Calculated properties

| crystal | space group | case | method | conduction band minimum below the vacuum level [eV] |
|---|---|---|---|---|
| ordered In₀.₂Al₀.₈As₀.₈Sb₀.₂ | R3m, no. 160 | (112̄0) surface, 8.3 Å film | HSE06 | 3.94 |